{"formula": "Sr2WO5", "sg": "Pnma", "xc": "HSE06", "net magnetization [μB per atom]": 0.00}
{"formula": "TbMn4Al8(001)", "sg": "I4/mmm, #139", "xc": "r²SCAN", "γ_surf [J m⁻²]": 1.72}